compound & space group & case & method & remark & result \\
\hline
wurtzite AlN & P63mc & Sb on N's site, net spin 0 μB at charge 0 and 1 μB at charge -1 & DFT-r2SCAN & one charge would lose its carrier to a band; from an extrapolated curve; such barriers missed their lab check, and real ones can be far lower & ΔE$_{b}$ for e⁻ capture (Marcus), initial charge state 0 0.31 eV \\
monoclinic HfO2 & P21/c & vacancy of Hf next to a vacancy of O, on the O site with 3 Hf neighbours at a mean 2.08 Å, net spin 0 μB at charge -2 and 1 μB at charge -3, in a metastable form at charge -3 & DFT-HSE06 & from an extrapolated curve; such barriers missed their lab check, and real ones can be far lower & ΔE$_{b}$ for e⁻ capture (Marcus), initial charge state -2 0.16 eV \\
zinc-blende GaAs & F-43m & Se on As's site next to a vacancy of As, net spin 1 μB at charge +1 and 0 μB at charge 0 & DFT-r2SCAN & one charge is never the lowest (negative U); one vibration describes it poorly; from an extrapolated curve; such barriers missed their lab check, and real ones can be far lower & Marcus hole-capture barrier, q = 0 0.02 eV \\
wurtzite gallium nitride & - & ($\mathrm{B_{Ga}}$ + $\mathrm{Be_{Ga}}$) complex, total magnetization (μB): 1 for q = 0, 0 for q = -1 & DD-r2SCAN & the pair isn't bound at some charges; from an extrapolated curve; such barriers missed their lab check, and real ones can be far lower & ΔE$_{b}$ for e⁻ capture (Marcus), initial charge state 0 0.37 eV; classical barrier to hole trapping by the defect in charge state -1, from configuration-coordinate curves 0.00 eV; Marcus hole-capture barrier, q = -1 0.00 eV \\